Computed values

Formula; Symmetry; Functional; Result
YNiTiS5; P4/nmm; r2SCAN+rVV10; V/N 19 A^3/atom
Ta11Au2C9; #160; DFT (r2SCAN); "G-modulus 146.5 GPa; Young's modulus E 374 GPa"
Y2AgCuO4; #139; DFT (r2SCAN); enthalpy of formation -2.3 eV per atom
Hf3O4; #4; DFT (r2SCAN); V/N 13 A^3/atom